Simulation summary

gaseous CH2FCF3, name: 1,1,1,2-tetrafluoroethane by binary-encounter-Bethe (BEB) theory on G0W0 levels//ωB97X-D3(BJ) (remark: not checked against measurements) -> total electron-impact ionization cross section at 15 eV 0.0676 Å², total electron-impact ionization cross section at 20 eV 0.957 Å², total electron-impact ionization cross section at 30 eV 3.51 Å², total electron-impact ionization cross section at 50 eV 6.48 Å², total electron-impact ionization cross section at 70 eV 7.76 Å², total electron-impact ionization cross section at 100 eV 8.37 Å²
gaseous TaF5(CO), name: carbonylpentafluorotantalum by binary-encounter-Bethe (BEB) theory on Hartree-Fock orbitals with an ωB97M-V threshold (remark: not checked against measurements; its ionization threshold is unsure) -> total electron-impact ionization cross section at 15 eV 0.0166 Å², total electron-impact ionization cross section at 20 eV 0.517 Å²